uncovered (-111) face of HfO2 in the monoclinic phase, one impact of a neutral 25 eV Kr atom, at normal incidence, lateral offsets 0.80 Å from O (1.2 Å down from the top) and 1.59 Å from Hf (1.2 Å down from the top), surface at 0 K by r2SCAN molecular dynamics (remark: not checked against measurements; one trajectory, not a mean) → number of unhealed bond breaks in the slab 0.00